First-principles data

Formula	Space group	Method	Result
Au7In3	P-1	r²SCAN	Fermi-level DOS including spin-orbit effects 0.31 per eV per atom
RuNb3Ta4	P4/mmm, #123	r²SCAN	Fermi-level DOS including spin-orbit effects 0.94 per eV per atom; cohesive energy per atom with spin-orbit coupling (SOC) 7.05 eV atom⁻¹
Ir4MnW3	I4/mmm, #139	r²SCAN	Fermi-level DOS including spin-orbit effects 0.52 per eV per atom; cohesive energy per atom with spin-orbit coupling (SOC) 6.73 eV atom⁻¹
SnPdRhSc	F-43m, #216	r²SCAN	Fermi-level DOS including spin-orbit effects 0.58 per eV per atom
Sn3Ni2La2	Cmcm, #63	r²SCAN	Fermi-level DOS including spin-orbit effects 0.48 per eV per atom
SnPd3Ca3	Cmcm, #63	r²SCAN	Fermi-level DOS including spin-orbit effects 0.51 per eV per atom
Sn3InY4	Pmm2, #25	r²SCAN	Fermi-level DOS including spin-orbit effects 0.58 per eV per atom
Pt4Pd3Mn	C2/m, #12	r²SCAN	Fermi-level DOS including spin-orbit effects 1.29 per eV per atom
Pu2PaNa3Te6	C2/m, #12	r2SCAN+rVV10	Fermi-level DOS including spin-orbit effects 0.73 per eV per atom
Mg2PdPt6	P42/mnm	r²SCAN	Fermi-level DOS including spin-orbit effects 0.55 per eV per atom
Rh7Sn3	C2/m	r²SCAN	Fermi-level DOS including spin-orbit effects 0.57 per eV per atom
Zn5Pt6Pd	Immm, #71	r²SCAN	Fermi-level DOS including spin-orbit effects 0.34 per eV per atom
SnRuLa3	P-1, #2	r²SCAN	Fermi-level DOS including spin-orbit effects 0.75 per eV per atom
Pd4MoTa	Pmmm, #47	r²SCAN	Fermi-level DOS including spin-orbit effects 0.59 per eV per atom
Pt2Pd2Rh	R-3m, #166	r²SCAN	Fermi-level DOS including spin-orbit effects 1.35 per eV per atom
SnPdAg2	F-43m, #216	r²SCAN	Fermi-level DOS including spin-orbit effects 0.32 per eV per atom